Al4NP2As [P-4m2, #115] / DFT-PBEsol (remark: without LO-TO splitting) / ω_max(Γ) 503 cm^-1
ZrW2Si2 [P4/mbm], on the lattice of ZrTa2Si2 / DFT-PBEsol / near-Fermi-level density of states (DOS, window half-width ≈ 0.2 eV) 0.646 states/eV per atom
Hg2CuBS4 [I-4, #82] / r2SCAN+SOC (remark: doubtful: it includes the strain energy of another functional's geometry) / E_form -0.34 eV per atom
IrNaTe2 [P6_3/mmc, #194] / SCAN (remark: doubtful: it includes the strain energy of another functional's geometry) / E_form -0.56 eV per atom
SnAg2BaS4 [I222, #23], [010] axis strained by -3.6%, remaining dimensions unchanged / GW (G₀W₀@HSE06) / calculated electronic band gap 1.66 eV; vs expt.: unstrained SnAg2BaS4 (orthorhombic, I222): band gap = 1.88 eV (single crystal)
ZrTiMoN3 [Imm2] / DFT-PBEsol / cell volume per atom 10.3 Å3/atom
La4SrBa2O9 [R3, #146] / DFT-PBEsol / c33 159.9 GPa / c44 23.03 GPa / maximum phonon frequency at Γ (simulation cell) 603.7 cm^-1 / enthalpy of mixing ΔH_mix from the R3 end members Ba3La4O9 and Sr3La4O9 -1.434 meV per atom / isotropic Poisson ratio (VRH) 0.354 / speed of sound (longitudinal, polycrystalline) 4.853 km/s
LaKF4 [P4/mmm, #123], keeping the RbLaF4 lattice / DFT-r2SCAN / mean nearest-neighbour distance 2.512 Å / K-site bond length averaged over the 8 nearest neighbours 2.800 Å
Sc3SeS [P2/m, #10] / DFT-PBEsol / Debye temperature derived from elastic moduli 403.5 K
Cs2Sn2Cl5I [Amm2], -1% biaxial strain in the (001) plane / DFT-HSE06 / calculated electronic band gap 1.89 eV
GaTi2Ge3 [Amm2, #38], (001) in-plane biaxial strain of +1.6% / r2SCAN+SOC / cell volume per atom 16.2 Å3/atom
Rh3Ge2 [P-3m1] / DFT-HSE06 / near-Fermi-level density of states (DOS, window half-width ≈ 0.2 eV) 0.226 states/eV per atom
SnSi2Ge3 [Cm, #8], (001) in-plane biaxial strain of -2% / DFT-HSE06 / cell volume per atom 23.0 Å3/atom
Ga5InSb6 [P3m1, #156] / PET-OMat-S+D3(BJ) (machine-learned potential) / Hill-averaged shear modulus GH 24.90 GPa / Young's modulus E in the Hill approximation 63.75 GPa / c11 82.56 GPa / c12 34.87 GPa / c13 25.61 GPa / c33 98.38 GPa
CdMg5S3Se3 [Pmm2, #25] / DFT-r2SCAN / E_form -1.41 eV per atom
NiFe3Hf8 [P422, #89] / DFT (LDA) / cell volume per atom 16.9 Å3/atom
V3NbY4Si4 [I-42m, #121] / BEEF-vdW (remark: doubtful) / E_form -0.58 eV per atom
W5Mo4 [P-3m1, #164] / EAM (force field) / cell volume per atom 15.9 Å3/atom
In2SrSe4 [I422, #97], keeping the CaIn2Se4 lattice / r2SCAN+D3(BJ) / static relative permittivity 11.5
Si2CSn [Fmm2, #42], (010) in-plane biaxial strain of -1.5% / SCAN / calculated electronic band gap 0.00 eV
Sn2Ge3Se2Te2S [Cm, #8] / MS1 (remark: doubtful: it includes the strain energy of another functional's geometry) / E_form -0.13 eV per atom
RhV4 [I4/m, #87] / DFT-PBEsol (remark: without LO-TO splitting) / ω_max(Γ) 313 cm^-1
L12 Co3Ti / MACE-MPA-0 (machine-learned potential) / lowest optical-branch frequency at the BZ center (negative for an imaginary mode) 155.5 cm^-1
HfNbNi [Ima2] / SevenNet-0 (machine-learned potential) / Hill-averaged shear modulus GH 26.73 GPa / Young's modulus E in the Hill approximation 75.97 GPa / isotropic Poisson ratio (VRH) 0.421 / speed of sound (longitudinal, polycrystalline) 4.252 km/s / transverse elastic wave velocity in the polycrystal 1.570 km/s / Debye temperature derived from elastic moduli 207.0 K